First-principles data

* Co3Ru [P-6m2]: DFT (PBEsol) density of states within about 0.2 eV of the Fermi level 1.031 states/eV per atom, mean Fermi velocity 3.349 10⁵ m/s, spin polarisation near the Fermi level -18.65 %, largest spin moment on one atom 1.671 μB
* copper thiochromite (CuCr2S4) [C2/m]: DFT (PBE) (remark: not the ground state) density of states within about 0.2 eV of the Fermi level 0.483 states/eV per atom, spin polarisation near the Fermi level -26.76 %, largest spin moment on one atom 1.298 μB, energy relative to the Fd-3m structure 133.2 meV/atom
* MgCu2 [I4/mmm], [100] axis strained by +3%, remaining dimensions unchanged: r2SCAN+rVV10 density of states within about 0.2 eV of the Fermi level 0.309 states/eV per atom, mean Fermi velocity 10.94 10⁵ m/s
* NbW2Ge3Si3 [I4mm], +2% biaxial strain in (100), no Poisson relaxation: DFT (r2SCAN) density of states within about 0.2 eV of the Fermi level 0.242 states/eV per atom, mean in-plane stress, positive in tension 8.390 GPa
* Pb2NbSnO6 [P4/mmm]: LAK density of states within about 0.2 eV of the Fermi level 0.368 states/eV per atom
* Au4InAg [R3], +2% biaxial strain in (0001), no Poisson relaxation: AM05 density of states within about 0.2 eV of the Fermi level 0.314 states/eV per atom
* Al2Ru [Fm-3m]: r2SCAN+SOC density of states within about 0.2 eV of the Fermi level 0.382 states/eV per atom, mean Fermi velocity 8.162 10⁵ m/s
* AgLu2Ge2 [P4/mbm]: DFT (PBE) density of states within about 0.2 eV of the Fermi level 0.449 states/eV per atom